Computed values

Q: What does r2SCAN+rVV10 give for a copper-on-nickel substitution (Cu$_{\mathrm{Ni}}$) in cubic Co$_{5}$NiS$_{8}$ (F$\bar{4}$3m) (1 out of 4)?
A: The energy of substitution is 0.16 eV.